Simulation summary

DD-PBE0 on HSE06 geometries gives a nearest-neighbor B_Si–Mnᵢ pair in diamond cubic Si (charge +1, spin 5/2, about C3v symmetry, nucleus: Si with 1 B at 2.18 Å, 3 Si at 2.37 to 2.48 Å and 1 Mn at 2.60 Å, 2.6 Å from the atom with the most spin, mean of 3 alike) (remark: the isotropic part lacks core polarization) an isotropic HFCC of ²⁹Si of -2.29 MHz and a ²⁹Si dipolar hyperfine coupling T (A∥ = a_iso + 2T) of -1.70 MHz.